Relaxed structures from a DFT study of the aqueous cleavage of the Ge-O bond of Ge(OH)3-OSiH3 (a cluster model of SiGe's oxide) by H3PO4; 4 further explicit waters

They can include metastable forms and fragments. Learned potentials proposed many of the starting structures.

The reactants' complex (1 Ge, 17 H, 12 O, 1 P and 1 Si atoms, singlet), relaxed in B3LYP-D4 in a continuum of water:
32
pbc="F F F"
O 0.556 -3.19 2.373
Ge 0.39 -1.83 1.258
O 1.823 -0.852 1.525
O -1.144 -0.989 1.529
O 0.414 -2.368 -0.454
Si -0.316 -3.607 -1.297
O 1.545 -0.482 -2.076
P 1.234 1.014 -1.63
O 1.709 1.215 -0.203
O 2.134 1.855 -2.645
O -0.192 1.392 -1.916
O -1.251 3.47 -0.547
O 0.375 2.775 1.312
O -2.184 -0.008 -0.691
O -0.935 1.322 2.955
H -0.282 -3.662 2.513
H 1.842 -0.078 0.899
H -1.542 -0.639 0.672
H 0.333 -4.896 -0.965
H -1.756 -3.674 -0.952
H -0.14 -3.296 -2.732
H 1.155 -1.176 -1.484
H 0.95 2.141 0.737
H 3.093 1.762 -2.51
H -0.901 2.773 -1.162
H -1.047 4.319 -0.968
H -0.311 3.15 0.648
H -0.137 2.197 1.997
H -2.482 -0.705 -1.295
H -1.467 0.472 -1.178
H -1.017 0.44 2.508
H -0.448 1.153 3.777

The products' complex (1 Ge, 17 H, 12 O, 1 P and 1 Si atoms, singlet), relaxed in B3LYP-D4 in a continuum of water:
32
pbc="F F F"
O 0.425 1.703 -1.826
Ge 0.792 0.002 -2.038
O -0.384 -0.815 -3.064
O 2.342 -0.334 -2.81
O 0.686 2.535 0.697
Si 2.091 2.395 1.57
O -1.515 -0.833 0.476
P -0.179 -1.506 0.52
O -0.198 -3.01 0.103
O 0.87 -0.785 -0.409
O 0.463 -1.551 1.937
O -0.391 -3.495 -2.41
O -2.761 -0.447 -1.935
O -0.317 0.156 3.678
O -1.566 1.567 1.713
H 0.55 2.017 -0.887
H -1.319 -0.638 -2.743
H 3.078 0.154 -2.404
H 3.149 3.017 0.743
H 1.97 3.105 2.868
H 2.429 0.975 1.83
H -1.689 0.727 1.201
H -0.268 -3.217 -0.901
H 0.172 -0.844 2.626
H 0.394 -3.95 -2.753
H -0.359 -2.586 -2.794
H -3.078 0.468 -1.981
H -2.398 -0.553 -1.023
H 0.405 0.646 4.102
H -0.814 0.816 3.138
H -2.405 2.051 1.677
H -0.175 2.23 1.101

The reactants' complex (1 Ge, 17 H, 12 O, 1 P and 1 Si atoms, singlet), relaxed in B3LYP-D4 in a continuum of water:
32
pbc="F F F"
O 0.535 0.391 -2.035
Ge -0.754 1.451 -1.409
O -1.216 1.056 0.264
O -0.325 3.165 -1.441
O -2.142 1.229 -2.462
Si -2.596 0.221 -3.696
O 1.99 1.813 -0.176
P 2.147 1.333 1.222
O 2.924 2.432 2.057
O 0.758 1.115 1.941
O 2.974 0.032 1.413
O 1.84 -2.182 1.107
O -1.834 -1.482 0.769
O 0.173 -2.219 -1.049
O -0.124 -1.428 2.909
H 1.35 0.645 -1.548
H -1.534 0.114 0.388
H 0.524 3.275 -0.973
H -1.708 0.407 -4.868
H -2.532 -1.193 -3.252
H -3.987 0.58 -4.052
H 0.318 -1.352 -1.486
H 3.14 2.192 2.975
H -0.042 1.148 1.312
H 2.492 -0.892 1.241
H 1.169 -2.133 1.824
H -2.753 -1.75 0.925
H -1.364 -1.567 1.634
H 1.299 -2.214 0.272
H -0.633 -2.074 -0.508
H 0.193 -0.504 2.854
H -0.281 -1.608 3.849

An intermediate (1 Ge, 17 H, 12 O, 1 P and 1 Si atoms, singlet), relaxed in B3LYP-D4 in a continuum of water:
32
pbc="F F F"
O -0.666 1.705 -1.025
Ge 0.981 1.291 -0.389
O 2.457 1.888 -1.218
O 1.122 0.075 0.934
O 0.946 2.698 0.801
Si 2.104 3.545 1.581
O 0.941 -0.171 -1.787
P 0.714 -1.681 -1.772
O 1.675 -2.374 -2.83
O 0.971 -2.323 -0.442
O -0.729 -1.985 -2.338
O -1.094 -3.415 0.878
O -2.485 -1.307 1.174
O -0.983 0.174 2.605
O -2.406 -0.284 -1.215
H -0.997 2.484 -0.55
H 2.706 1.279 -1.931
H 1.13 -0.85 0.594
H 2.671 4.624 0.728
H 3.226 2.673 2.022
H 1.5 4.177 2.782
H -1.44 -1.377 -1.969
H 1.597 -2.041 -3.742
H -0.286 -3.077 0.406
H -1.942 -2.186 1.085
H -0.776 -3.778 1.72
H -2.521 -0.892 0.248
H -1.923 -0.674 1.769
H -0.164 0.2 2.04
H -1.284 1.094 2.666
H -1.819 0.526 -1.167
H -3.226 -0.02 -1.661

An intermediate (1 Ge, 17 H, 12 O, 1 P and 1 Si atoms, singlet), relaxed in B3LYP-D4 in a continuum of water:
32
pbc="F F F"
O -2.375 -1.964 0.582
Ge -1.198 -0.63 0.624
O -1.592 0.991 1.292
O -0.28 -1.268 2.089
O -2.193 0.143 -1.092
Si -3.54 1.146 -1.157
O -0.223 0.374 -2.606
P 0.901 -0.001 -1.661
O 2.016 -0.851 -2.183
O 1.553 1.326 -1.051
O 0.26 -0.75 -0.413
O 2.947 0.89 1.321
O -0.179 2.971 -0.014
O 2.255 -1.534 1.816
O 2.881 -2.671 -0.393
H -2.953 -1.915 -0.197
H -1.354 1.027 2.234
H -0.76 -1.955 2.577
H -4.156 0.98 -2.493
H -3.148 2.559 -0.959
H -4.458 0.693 -0.093
H -1.459 0.261 -1.832
H 2.567 -2.042 -1.099
H 0.876 2.001 -0.708
H 2.539 1.087 0.446
H 3.902 1.004 1.194
H -0.756 2.335 0.472
H -0.76 3.399 -0.662
H 1.235 -1.488 1.927
H 2.568 -0.569 1.654
H 2.416 -3.505 -0.56
H 2.468 -2.043 0.945

An intermediate (1 Ge, 17 H, 12 O, 1 P and 1 Si atoms, singlet), relaxed in B3LYP-D4 in a continuum of water:
32
pbc="F F F"
O -0.652 1.78 -1.632
Ge 0.558 0.499 -1.37
O 0.007 -0.539 -2.758
O 2.279 0.698 -1.761
O 1.128 1.748 0.34
Si 2.628 1.78 1.098
O -2.048 -0.51 0.533
P -0.853 -1.408 0.628
O -1.069 -2.813 -0.016
O 0.4 -0.761 -0.053
O -0.437 -1.754 2.096
O 0.135 -3.177 -2.231
O -2.752 -0.59 -2.238
O -0.179 0.256 3.701
O -1.118 1.841 1.678
H -0.532 2.538 -1.039
H -0.981 -0.564 -2.75
H 2.509 0.2 -2.563
H 3.538 2.626 0.3
H 2.411 2.367 2.44
H 3.166 0.409 1.223
H -1.63 1.119 1.236
H -0.568 -3 -0.9
H -0.322 -0.966 2.737
H 1.043 -3.496 -2.106
H 0.218 -2.224 -2.506
H -3.151 -1.461 -2.385
H -2.632 -0.533 -1.265
H 0.752 0.454 3.889
H -0.491 0.987 3.118
H -1.664 2.641 1.639
H 0.305 1.854 0.917

An intermediate (1 Ge, 17 H, 12 O, 1 P and 1 Si atoms, singlet), relaxed in B3LYP-D4 in a continuum of water:
32
pbc="F F F"
O -0.202 1.842 -0.848
Ge 0.942 0.495 -0.545
O 0.285 -0.405 -2.278
O 2.584 0.392 -1.229
O 1.528 1.246 1.029
Si 2.771 2.283 1.333
O -2.177 -0.888 0.273
P -0.938 -1.75 0.722
O -1.004 -3.11 0.135
O 0.363 -0.98 0.342
O -0.929 -1.796 2.297
O 0.65 -3.018 -2.105
O -2.342 -0.286 -2.462
O -0.23 0.631 3.023
O -2.134 1.509 1.162
H -1.504 1.849 0.488
H 0.482 -1.394 -2.274
H 2.574 0.092 -2.152
H 4.071 1.569 1.398
H 2.858 3.339 0.293
H 2.505 2.912 2.65
H -2.217 0.073 0.654
H 0.276 -3.513 -2.85
H -0.665 -0.909 2.706
H 0.046 -3.193 -1.344
H -0.71 -0.35 -2.424
H -2.732 -0.98 -3.015
H -2.481 -0.58 -1.537
H 0.077 0.881 3.907
H 0.496 0.863 2.388
H -0.661 1.791 -1.701
H -1.582 1.384 1.965
